## KTaO3 in Pnma
PBEsol results
electron effective mass: 0.90 m_e
experiment: KTaO3 (perovskite, Pm-3m): electron mass = 0.69 m_e

## 1T-MoS2
non-SCC DFTB+LJ (tight binding) results
remark: doubtful: it includes the strain energy of another functional's geometry
energy relative to the R3m structure: 362.9 meV/atom

## ReMoSTe3 in P3m1
PBE results
remark: doubtful: it includes the strain energy of another functional's geometry
formation energy: -0.1 eV/atom

## NiPd in R-3m
PBEsol results
volume: 13 Å³/atom

## zinc-blende ZnSe in F-43m, +2% biaxial strain in the (111) plane, other dimensions held
PBE0 results
theoretical band gap: 2.4 eV
experiment: unstrained ZnSe (cubic, F-43m): band gap = 2.67 eV (300 K)

## Ge2SiC in Cm, +3% uniaxial strain along [001]
PET-MAD-S 1.6 (machine-learned potential) results
volume: 16 Å³/atom

## BaCdOS in Cmcm
MACE-MPA-0 (machine-learned potential) results
lowest optical phonon at the zone centre (negative if imaginary): -49.62 cm⁻¹

## Pt3Al4 in C2/m
r2SCAN results
density of states within about 0.2 eV of the Fermi level: 0.346 states/eV per atom